First-principles data

According to r2SCAN0, NaSr4GdYAl(BO3)6 (P1) has a calculated VBM–CBM gap of 7.85 eV.
According to DFT-r2SCAN, the (101) facet of BaAl4S7 (Pmn21) has a surface energy of 0.54 J/m^2.
According to r2SCAN+rVV10, PtIn32Sb31 (Cm) has a crystallographic density Dx of 5.76 g/cm^3, a formation energy with respect to competing phases of 36 meV atom⁻¹, a cohesive energy (E_coh) of 2.96 eV/atom and a density of states at the Fermi level of 0.07 per eV per atom.
According to DFT-r2SCAN, Li9W11N20 (C2/m) has a modulus of rigidity (G) of 135 GPa and an elastic modulus (E) of 333 GPa.
According to r2SCAN+rVV10, Na7O3(OH) (R3m) has a formation energy of -1.36 eV/atom.
At the r2SCANh level, Ba24SbN7F24 (Cm) shows a formation energy of -2.88 eV/atom.
At the r2SCAN+D4 level, HfSiTe (I4/mmm) (remark: with spin-orbit coupling) shows a formation energy with respect to competing phases of 71 meV atom⁻¹.
At the DFT-HSE06 level, MgGa2SiN4 (I-42m) shows a calculated smallest direct gap of 4.37 eV and a calculated band gap with SOC of 4.18 eV.
According to DFT-HSE06, Li5Ga11Sb6SiSe12 (P1) has a calculated smallest direct gap of 1.82 eV.
According to RPBE, the (001) facet of YPd4Cu6Au2 (Immm) has an O adsorption energy (RPBE) of 0.33 eV, a RPBE-calculated adsorption energy E_ads for CO of -1.02 eV and an E_ads(O) − E_ads(CO) (RPBE) of 1.35 eV.
According to r2SCAN+rVV10, Li2Te·2H2O (Cmmm) has a crystallographic density Dx of 2.60 g/cm^3, a formation energy with respect to competing phases of -3 meV atom⁻¹ and a cohesive energy (E_coh) of 3.44 eV/atom.
At the r2SCAN+U level, MgNiO2 (P4/mmm) shows a modulus of rigidity (G) of 124 GPa and an elastic modulus (E) of 305 GPa.